compound; symmetry; case; functional; WF [eV]
Pd₂Cu₂Sn(001) slab; C2/m; 13.6 Å film; r2SCAN; 4.4
Sc₄CoNi₃(110) slab; P4/mmm; 6.6 Å film; PBEsol; 3.8